First-principles data

binary-encounter-Bethe (BEB) theory on Hartree-Fock orbitals with an ωB97M-V threshold predicts that gaseous InCl2Br (name: bromodichloroindium) (remark: not checked against measurements) has an electron-impact ionization rate constant (Maxwellian EEDF, T_e = 2 eV) of 2.2e-16 m³/s, an electron-impact ionization rate constant (Maxwellian EEDF, T_e = 3 eV) of 2.3e-15 m³/s, an electron-impact ionization rate constant (Maxwellian EEDF, T_e = 5 eV) of 1.7e-14 m³/s and an electron-impact ionization rate constant (Maxwellian EEDF, T_e = 10 eV) of 9.2e-14 m³/s.
r2SCAN-D4//ωB97X-D3(BJ) predicts that the gas-phase dissociative ionization e⁻ + CHF2CH2 → C2H3F⁺ + F + 2 e⁻ (parent molecule: 2,2-difluoroethyl radical) (remark: not checked against measurements) has a thermochemical onset at 0 K of 12.50 eV.
DLPNO-CCSD(T)/CBS//B3LYP-D4 plus ωB97M-V/SMD solvation predicts that the Si-Si cleavage reaction between F⁻(aq) and the SiH(OH)2-SiH3 cluster model of silicon (with 3 extra explicit water molecules and 1 M etchant, via an associative route) (remark: this method missed its lab check) has an overall free-energy barrier ΔG‡ (25 °C, largest climb from the reactants or any earlier minimum) of 44.9 kJ mol⁻¹ and a log₁₀(k_TST/s⁻¹) per bond (25 °C, [etchant] = 1 M) of 4.9.
r2SCAN+rVV10//rev-vdW-DF2 predicts that N(CH3)2 adlayer on Si-terminated C54-TiSi2(111) (cell cross-section 1.36 nm^2) (remark: not checked against measurements) has an adlayer formation energy per adsorbate at 0.7 nm⁻², from CH4(g), NH3(g) and H2(g) of 1.14 eV, an adlayer formation energy per adsorbate at 2.2 nm⁻², from CH4(g), NH3(g) and H2(g) of 1.12 eV, an adlayer formation energy per adsorbate at 2.9 nm⁻², from CH4(g), NH3(g) and H2(g) of 1.20 eV, an adlayer formation energy per adsorbate at 3.7 nm⁻², from CH4(g), NH3(g) and H2(g) of 1.28 eV and an adlayer formation energy per adsorbate at 5.1 nm⁻², from CH4(g), NH3(g) and H2(g) of 1.53 eV.